Ni3Sb4Sr2Zr in P-4m2, #115 by DFT-LDA -> volume per atom 21.3 Å³ per atom
AlP5Sb4 in I-4m2, #119 by DFT (PBEsol) -> volume per atom 25.4 Å³ per atom